| Formula | Case | Theory | Mean nearest-neighbor separation [Å] | Geometric thickness (center to center of the outermost atoms) [Å] | a [Å] | Unit-cell parameter b [Å] | avg. NN distance at the Zr site (6 neighbors) [Å] |
|---|---|---|---|---|---|---|---|
| Mo1 S4 Zr1 | two-dimensional structure | GGA-PBEsol | 2.437 | 3.184 | 3.300 | 5.840 | 2.540 |